First-principles data

We ran r2SCAN+rVV10 on a freestanding (100)-oriented Hf$_{0.5}$Zr$_{0.5}$O$_{2}$ thin film 5 cation layers thick, cut from the ferroelectric orthorhombic Pca2_1 phase (polar c axis, layer-by-layer Hf/Zr ordering, no adsorbates) (remark: the same calculation in HSE06 missed its lab check; the k-mesh can miss a band edge) and found that its ionization energy (IE) from the bulk VBM at the face with positive polarization charge is 7.81 eV and its ionization energy from the bulk VBM at the negative polar surface is 7.94 eV.
When a freestanding (010)-oriented HfO$_{2}$ thin film 6 cation layers thick, cut from the ferroelectric orthorhombic Pca2_1 phase (polar c direction, relaxed lateral lattice parameters, as-cut area basis, both faces bare) is calculated with r2SCAN+rVV10 (remark: the same calculation in HSE06 missed its lab check; the k-mesh can miss a band edge), the ionisation potential from the bulk valence band maximum averaged over the two faces is 7.94 eV.
When a free-standing (110) film of 8 cation layers cut from tetragonal (P42/nmc) ZrO2 (indexed on a 3.6 × 3.6 × 5.2 Å cell, bare) is calculated with one-shot HSE06 on r2SCAN+rVV10 orbitals and geometries (remark: not checked against measurements; it may have no barrier to the lower form; only metastable; the k-mesh can miss a band edge), the ionisation energy I (mean of top and bottom faces) is 8.21 eV, the mean of the top- and bottom-surface EAs is 3.31 eV and the calculated electronic band gap (counting any surface states) is 4.90 eV.